At the r2SCAN+rVV10 level, amorphous Nb61Ta39 oxide (remark: a learned potential made the glass) shows a mean cationic coordination number ⟨CN⟩ of 5.46, a mean nearest-neighbour bond distance of 1.948 Å and a per-atom formation energy of -2.90 eV atom⁻¹.
At the DFT-r2SCAN level, a-Ge22Se64Te14 (remark: a learned potential made the glass) shows a dielectric constant κ (static) of 10.3.
At the r2SCAN+rVV10 level, a-Bi2O3-TeO2 (39.9 mol% Bi2O3, balance TeO2) (remark: a learned potential made the glass) shows a density ρ of 7.179 g/cm3, a Young's modulus E of 38.9 GPa, a mean cationic coordination number ⟨CN⟩ of 4.77, a mean nearest-neighbour bond distance of 2.194 Å and a per-atom formation energy of -1.23 eV atom⁻¹.
At the r2SCAN with HSE06's shift level, a-Al2O3-SiO2-HfO2-TiO2 (27.5 mol% SiO2, 24.8 mol% HfO2 and 17 mol% TiO2, balance Al2O3) (remark: a learned potential made the glass) shows a computed Tauc bandgap E_g of 4.42 eV and a refractive index (633 nm) of 1.808.
According to r2SCAN with HSE06's shift, a-Al2O3-Sc2O3-HfO2 (18.2 mol% HfO2 and 13.6 mol% Sc2O3, balance Al2O3) (remark: a learned potential made the glass) has a computed Tauc bandgap E_g of 5.86 eV and a refractive index (633 nm) of 1.791.
At the r2SCAN with HSE06's shift level, a-SiO2-ZnO (32 mol% ZnO, balance SiO2) (remark: a learned potential made the glass) shows a computed Tauc bandgap E_g of 4.73 eV and a refractive index (633 nm) of 1.568.
At the DFT-r2SCAN level, a-Si0.79N0.11H0.1 (2.235 g/cm3) (remark: a learned potential made the glass) shows a dielectric constant κ (static) of 14.7.
At the r2SCAN+rVV10 level, a-Si0.93Zr0.07OxNy (N/(N+O) = 0.69) (remark: a learned potential made the glass) shows a density ρ of 3.030 g/cm3, a Young's modulus E of 180 GPa, a mean cationic coordination number ⟨CN⟩ of 4.14, a mean nearest-neighbour bond distance of 1.757 Å and a per-atom formation energy of -1.61 eV atom⁻¹.
According to r2SCAN with HSE06's shift, amorphous Ge37Te29Se28S6 (remark: a learned potential made the glass; this method failed a lab check: Tauc gap, between like materials) has a computed Tauc bandgap E_g of 0.839 eV.
At the r2SCAN+rVV10 level, amorphous Ge45Si16Se39 (remark: a learned potential made the glass) shows a density ρ of 4.371 g/cm3, a Young's modulus E of 42.4 GPa, a mean coordination number (MCN) of 3.22, a mean nearest-neighbour bond distance of 2.425 Å and a per-atom formation energy of -0.0908 eV atom⁻¹.
According to r2SCAN with HSE06's shift, a-Al0.7Y0.23Sc0.07OxNy (N/(N+O) = 0.45) (remark: a learned potential made the glass) has a computed Tauc bandgap E_g of 4.18 eV and a refractive index (633 nm) of 2.010.
According to r2SCAN+D3, a-As24Ge11.5Sb15Se12.4Te37.1 (remark: a learned potential made the glass) has a ΔE_form of 0.0227 eV atom⁻¹.
According to r2SCAN+rVV10, a-ZrO2-Al2O3-Ta2O5 (24.8 mol% Al2O3 and 21.2 mol% Ta2O5, balance ZrO2) (remark: a learned potential made the glass) has a density ρ of 5.744 g/cm3, a Young's modulus E of 126 GPa, a mean cationic coordination number ⟨CN⟩ of 5.65, a mean nearest-neighbour bond distance of 2.003 Å and a per-atom formation energy of -3.30 eV atom⁻¹.
According to DFT-r2SCAN, a-In2O3-MgO-ZnO-SnO2 (31.4 mol% MgO, 15.7 mol% ZnO and 10 mol% SnO2, balance In2O3) (remark: a learned potential made the glass) has a dielectric constant κ (static) of 14.4.
At the r2SCAN+rVV10 level, a-Si0.63H0.19N0.18 (2.310 g/cm3) (remark: a learned potential made the glass) shows a Young's modulus E of 112 GPa, a mean coordination number (MCN) of 3.77, a mean nearest-neighbour bond distance of 2.124 Å, a per-atom formation energy of -0.160 eV atom⁻¹ and a pressure of 1.3 GPa.
At the r2SCAN+rVV10 level, a-PbO-SiO2-La2O3-WO3 (28 mol% SiO2, 10.8 mol% WO3 and 7.5 mol% La2O3, balance PbO) (remark: a learned potential made the glass) shows a density ρ of 6.714 g/cm3, a Young's modulus E of 39.8 GPa, a mean cationic coordination number ⟨CN⟩ of 5.03, a mean nearest-neighbour bond distance of 2.239 Å and a per-atom formation energy of -2.35 eV atom⁻¹.
According to r2SCAN with HSE06's shift, amorphous In40Sn40Ga20 oxide (remark: a learned potential made the glass) has a refractive index (633 nm) of 2.061.
At the DFT-r2SCAN level, a-Si0.7La0.16Mg0.14OxNy (N/(N+O) = 0.69) (remark: a learned potential made the glass) shows a dielectric constant κ (static) of 11.5.
At the DFT-r2SCAN level, a-ZnO-In2O3-ZrO2 (35.5 mol% ZrO2 and 18.3 mol% In2O3, balance ZnO) (remark: a learned potential made the glass) shows a dielectric constant κ (static) of 17.2.
According to DFT-r2SCAN, B10Fe55Ni35 metallic glass (remark: a learned potential made the glass) has a density ρ of 7.936 g/cm3, a mean coordination number (MCN) of 12.2, a mean nearest-neighbour bond distance of 2.495 Å and a per-atom formation energy of 0.0339 eV atom⁻¹.
At the r2SCAN with HSE06's shift level, a-Sn0.8In0.14Zr0.06O1.93 (remark: a learned potential made the glass) shows a computed Tauc bandgap E_g of 2.41 eV and a refractive index (633 nm) of 2.085.
At the r2SCAN+rVV10 level, a-Al0.57Zr0.22Hf0.21OxNy (N/(N+O) = 0.33) (remark: a learned potential made the glass) shows a density ρ of 5.350 g/cm3, a Young's modulus E of 145 GPa, a mean cationic coordination number ⟨CN⟩ of 4.99, a mean nearest-neighbour bond distance of 1.991 Å and a per-atom formation energy of -2.72 eV atom⁻¹.
According to r2SCAN with HSE06's shift, a-In0.57Ga0.33Zn0.1O1.45 (remark: a learned potential made the glass) has a refractive index (633 nm) of 2.053.
According to DFT-r2SCAN, a-Si0.65Al0.29Y0.06OxNy (N/(N+O) = 0.06) (remark: a learned potential made the glass) has a ΔE_form of -2.869 eV atom⁻¹.